NiCoTiSi₆ [P3m1, #156]
functional: PBEsol
volume: 13.9 Å³ per atom

Ti4SSe4Te3 [Pm]
functional: rVV10
density: 5.271 g cm⁻³
average nearest-neighbour interatomic distance: 2.613 Å
lattice parameter a: 6.243 Å
b-axis length: 3.591 Å
unit cell dimension c: 12.97 Å
conventional unit cell angle β: 91.40 °

PSe [P-3m1]
functional: PBE+D3(BJ)
density: 4.737 g cm⁻³
average nearest-neighbour interatomic distance: 2.511 Å
lattice parameter a: 3.589 Å
unit cell dimension c: 20.73 Å
average P-site bond length (6 nearest neighbors): 2.626 Å

In2Ga2P3Sb [Amm2]
functional: MACE-MPA-0 (machine-learned potential)
lowest zone-centre optic mode frequency (negative when imaginary): 45.83 cm⁻¹